Simulation summary

(111) vacancy-ordered double perovskite Cs2SnI6 surface, 20.0 Å thin film; PBEsol+D3(BJ) (remark: doubtful: it includes the strain energy of another functional's geometry); surface energy 0.2 J/m2
2H-SiC in P6_3mc, no. 186, Ge substituting for C (Ge_C), 1/18 substitution; PBE+D3(BJ) (remark: doubtful: it includes the strain energy of another functional's geometry); substitution energy 4.4 eV
BaPbCaWO6 in I-4; r²SCAN; calculated band gap 3.1 eV
hexagonal La2O3 in P-3m1; PBEsol; lattice constant a 3.902 Å; lattice constant c 6.032 Å; vs experiment: a = 3.94, c = 6.13 Å (hexagonal)